Calculated properties

compound; space group; case; method; result
SnPbGe4; Imm2, orthorhombic; -; DFT (r2SCAN); DOS near EF (about ±0.2 eV) 0.125 states/eV per atom
PdNi2; Fmmm; -; DFT (r2SCAN); V/N 12 Å³ per atom
CsBe4P3; P4/mmm; +1% uniaxial strain along [100]; GAM; "strain energy per atom 0.720 meV atom⁻¹; longitudinal stress in uniaxial tension (+) or compression (−) 1.412 GPa"
In2AlGaS4; I-42m; -; DFT (LDA); DOS near EF (about ±0.2 eV) 0.081 states/eV per atom